| compound | space group | theory | formation energy [eV per atom] |
|---|---|---|---|
| tetragonal KLiF2 | No. 92 | r²SCAN | -3.0 |
| orthorhombic Na2Mn3S4 | No. 21 | r²SCAN | -1.2 |